Simulation summary

| Compound | Space group | Theory | Bulk modulus [GPa] | measured |
|---|---|---|---|---|
| ZrCu₂O₄ | No. 88 | r²SCAN+U | 214 | - |
| MgCaCl₄ | No. 10 | r²SCAN+rVV10 | 35 | - |
| Cu₂O | No. 39 | r²SCAN+U | 81 | Cu2O (Cu2O type, Pn-3m): bulk modulus = 105.7 GPa (293 K, adiabatic, Hill average from single-crystal elastic constants, ultrasonic pulse) |
| Ni3Si2 | R-3m | r²SCAN | 188 | - |
| Al₂In₃LiAs₄Te₂ | No. 115 | r²SCAN+rVV10 | 49 | - |
| Cr5B3 | I4/mcm | r²SCAN | 311 | - |
| Ga₂Cu₂Te₃S | No. 5 | r²SCAN+rVV10 | 64 | - |
| IrGe | No. 62 | r²SCAN | 185 | - |
| Al₂Ga₅InN₈ | No. 119 | r²SCAN+rVV10 | 194 | - |
| LiLa2FeO6 | R-3 | r²SCAN+U | 128 | - |
| SnRh₄Co₄Mn₄Sb₃ | No. 123 | r²SCAN | 179 | - |
| ZrAl₂BaO₆ | No. 2 | r²SCAN | 98 | - |
| Hf₅ZnCs₂N₈ | No. 10 | r²SCAN | 151 | - |
| TiBe₂Sr₄BaN₆ | No. 129 | PBEsol | 86 | - |
| CaSc8SiS10 | P1 | r²SCAN | 72 | - |
| SnNiCu₂ | No. 59 | r²SCAN | 148 | - |
| Pd₄B | No. 15 | r²SCAN | 170 | - |
| W₂TiC₃ | No. 194 | PBEsol | 361 | - |
| AlPrLi₂O₄ | No. 121 | LDA | 141 | - |
| TiGe₂O₆ | No. 60 | r²SCAN | 252 | - |
| Ni₂Te | No. 164 | r²SCAN | 44 | - |
| MnPd4In | Cmcm | r²SCAN | 150 | - |
| LiB22N22 | P-1 | r²SCAN+rVV10 | 142 | - |
| Sc₂GeN₂ | No. 129 | r²SCAN | 78 | - |
| chalcopyrite BeGeAs₂ | - | r²SCAN | 77 | - |
| chalcopyrite GaInP₂ | No. 122 | r²SCAN | 77 | - |
| CaLa2Cu2Be4 | Cmmm | r²SCAN | 59 | - |
| brannerite-type V₂MnO₆ | No. 12 | r²SCAN+U | 78 | - |
| FeNi3 | I4/mmm | r²SCAN | 208 | - |
| AlFeN₂ | No. 156 | r²SCAN | 191 | - |
| ZnGa2SnAs4 | I-4 | r²SCAN+rVV10 | 70 | - |
| CsPaO3 | C2/m | r²SCAN | 53 | - |